Computed values

HSE06 ΔSCF on r2SCAN+rVV10 geometries gives a surface Ga atom (bonded to 4 N, and to Al of the adsorbate; 1.1 Å below the adsorbate-free surface's top heavy atom) beside reacted AlEt3 (split into C2H5Al (on Ga and N) and 2 × C2H5 (on Ga)) on pristine GaN(10-10) (coverage 1.01 × 10¹⁴ cm⁻²) (remark: its lab check passed, but had no case like this; other products may be lower) a Ga 2p3/2 BE shift from the substrate signal of 0.21 eV.